Calculations on a neutral Te-site vacancy (next to 2 Nd and 4 Te) in a sheet of neodymium lanthanum telluride NdLaTe6 (relative to the pure elements, supercell of 32 atoms) with PET-OMat-S (machine-learned potential) yield an E_form of 0.54 eV.
With PBE, we obtain for the (001) rock-salt ZrN surface in No. 225 (d_slab = 6.8 Å) a density of electronic states g(E) within roughly 0.2 eV on either side of the Fermi level of 0.314 states/eV per atom.
With LDA, we obtain for a Bi-on-Se substitution in VWS3Se in No. 156 (substitution level 1/4) (remark: doubtful: it includes the strain energy of another functional's geometry) a substitutional energy of 2.12 eV.
With PBE, we obtain for the (111) fcc Sn surface (d_slab = 13.7 Å) a surface energy σ of 0.28 J m⁻². Measurements on Sn (I41/amd) find a mean surface energy of 0.685 J/m² (at the melting point).
Calculations on the (001) rock-salt TaC surface in No. 225 (d_slab = 4.5 Å) with MACE-MPA-0 (machine-learned potential) yield a surface energy σ of 1.95 J m⁻². As measured, TaC (phase not stated) has a mean surface energy of 1.29 J/m² (1373 K).
Calculations on the strontium hafnium zirconium oxide Sr2HfZrO6 in No. 87 with PBE (remark: doubtful) yield a directionally averaged hole effective mass (harmonic mean) of 2.599 mₑ.
With HSEsol, we obtain for the (100) AlScPAs surface in No. 31 (d_slab = 8.2 Å) (remark: doubtful: the cells may differ in a second way, such as a distortion that only some of them made, so their differences needn't come from the stated change) an EA of 3.70 eV.
With MACE-MPA-0 (machine-learned potential), we obtain for an Ag-on-Fe substitution in intermetallic MnFePtNi in No. 99 (substitution level 1/8) a substitutional energy of 0.71 eV.